First-principles data

cubic potassium metatantalate, ion: H, by: interstitial, directions: 3 / HSE06 (on a learned potential's structures, which DFT didn't relax again where its forces were small, with any size correction from that potential's own relaxations, and in HSE06's lattice) / 3D migration barrier of interstitial H (HSE06): 0.55 eV
hausmannite (manganomanganic oxide), ion: H, by: interstitial, directions: 3 / a search for hops corrected in HSE06 (with a learned potential, which alone relaxed some or all structures) / 3D migration barrier of interstitial H (HSE06): 0.37 eV